When CdGeBi2 [I-42d] is calculated with r2SCAN (remark: doubtful), the density of states within about 0.2 eV of the Fermi level is 0.077 states/eV per atom. When RuCoSi2 [P4/mmm] ((001) biaxial strain, ε = +3%) is calculated with WC, the density of states within about 0.2 eV of the Fermi level is 0.481 states/eV per atom. When Cd4SSeTe2 [Pm] is calculated with rev-vdW-DF2, the density of states within about 0.2 eV of the Fermi level is 0.241 states/eV per atom. We ran PBE on B2 YZn (remark: doubtful) and found that its density of states within about 0.2 eV of the Fermi level is 1.140 states/eV per atom and its mean Fermi velocity is 3.027 10⁵ m/s. When CsCl-type AuMg is calculated with r2SCAN, the density of states within about 0.2 eV of the Fermi level is 0.258 states/eV per atom and the mean Fermi velocity is 13.66 10⁵ m/s. When RuIrSi2 [P21] is calculated with PBE, the density of states within about 0.2 eV of the Fermi level is 0.681 states/eV per atom. When NiAgIn3 [P3m1] (-0.5% biaxial strain in the (10-10) plane) is calculated with PBE, the density of states within about 0.2 eV of the Fermi level is 0.280 states/eV per atom, the energy relative to the unstrained cell is 0.366 meV/atom and the mean in-plane stress, positive in tension is -0.571 GPa. When Hf2TiCN2 [Imm2] ((001) biaxial strain, ε = +2.25%) is calculated with r2SCAN, the density of states within about 0.2 eV of the Fermi level is 0.318 states/eV per atom and the mean in-plane stress, positive in tension is 12.41 GPa. We ran LDA on SbBN2 [P-6m2] and found that its density of states within about 0.2 eV of the Fermi level is 0.476 states/eV per atom and its mean Fermi velocity is 5.431 10⁵ m/s. When AgAu5Sn2 [Pm] (same cell size and shape as AgCu5Sn2) is calculated with LDA, the density of states within about 0.2 eV of the Fermi level is 0.236 states/eV per atom. When Nb4MoN5 [R-3m] (under an applied pressure of 10 GPa) is calculated with PBEsol (remark: doubtful), the density of states within about 0.2 eV of the Fermi level is 0.470 states/eV per atom. We ran PBEsol on TaTi3Si2Ge2 [Pmmm] ((100) biaxial strain, ε = -3%) (remark: doubtful: the average over energy may be far from the value at the Fermi level itself, and can even change the other way) and found that its density of states within about 0.2 eV of the Fermi level is 0.600 states/eV per atom. We ran PBE on triiron boride (Fe3B) [Cmcm] and found that its density of states within about 0.2 eV of the Fermi level is 0.760 states/eV per atom, its spin polarisation near the Fermi level is -22.18 % and its largest spin moment on one atom is 2.353 μB. When PbSnBi2 [P3m1] is calculated with PW91, the density of states within about 0.2 eV of the Fermi level is 0.290 states/eV per atom. We ran PBEsol on TiTaW [Imma] (-3.6% [001] uniaxial strain, lateral dimensions fixed) and found that its density of states within about 0.2 eV of the Fermi level is 0.882 states/eV per atom, its energy relative to the unstrained cell is 21.94 meV/atom and its uniaxial stress, positive in tension is -12.20 GPa. When cobalt monoboride (CoB) [Pnma] is calculated with LDA (VWN) (remark: doubtful), the density of states within about 0.2 eV of the Fermi level is 0.170 states/eV per atom.